Calculations on the initial uptake of MoO2Cl2 after the inhibitor 3-hexyne (100 Pa; a full layer wherever it stays) on a-MoO₃ (4.1 OH/nm², model of Mo native oxide) vs. a-HfO₂ (6.7 OH/nm²) (p_precursor = 10 Pa) with transition-state theory on r²SCAN+rVV10 (no better than guessing on published processes) (remark: this method missed its lab check on sticking probabilities; first steps on ideal surfaces, not a film's selectivity; one patch of a glass that a learned potential made; the limits are for a further step that takes 1 s or no time; this approach missed its lab check on selectivity; uptake on oxidised Mo is rough) yield a lower bound on log₁₀(r_Mo,ox/r_HfO₂) for oxidized Mo at 550 °C of -5.1 and a log10(rox-Mo/r_HfO₂) upper bound (550 °C) of -2.1.